gaseous AlCl2(OMe) was studied in PBE0-D3(BJ), where its molecular dipole moment equals 1.70 D, its highest occupied molecular orbital eigenvalue, ε_HOMO equals -8.69 eV, its calculated HOMO/LUMO gap, ΔEH-L equals 7.54 eV, its ZPE correction to the electronic energy equals 119.7 kJ mol⁻¹, its standard molar entropy at 298 K equals 363 J/(mol K) and its harmonic IR peak position of the most intense band equals 1229 cm^-1.

gaseous [Al(tBu)3]2 was studied in PBE0-D3(BJ), where its molecular dipole moment equals 0.01 D, its highest occupied molecular orbital eigenvalue, ε_HOMO equals -6.40 eV, its calculated HOMO/LUMO gap, ΔEH-L equals 6.10 eV, its ZPE correction to the electronic energy equals 1907.3 kJ mol⁻¹, its standard molar entropy at 298 K equals 934 J/(mol K) and its harmonic IR peak position of the most intense band equals 2993 cm^-1.

Within PBE0-D3(BJ), gaseous HfF (remark: spin-orbit coupling is treated only roughly) is found to have a molecular dipole moment of 1.62 D, a highest occupied molecular orbital eigenvalue, ε_HOMO of -4.99 eV, a calculated HOMO/LUMO gap, ΔEH-L of 3.07 eV, a ZPE correction to the electronic energy of 4.1 kJ mol⁻¹, a standard molar entropy at 298 K of 245 J/(mol K) and a harmonic IR peak position of the most intense band of 683 cm^-1.

gaseous [GaI3]2 was studied in PBE0-D3(BJ), where its molecular dipole moment equals 0.59 D, its highest occupied molecular orbital eigenvalue, ε_HOMO equals -7.71 eV, its calculated HOMO/LUMO gap, ΔEH-L equals 4.50 eV, its ZPE correction to the electronic energy equals 12.7 kJ mol⁻¹, its standard molar entropy at 298 K equals 573 J/(mol K) and its harmonic IR peak position of the most intense band equals 213 cm^-1.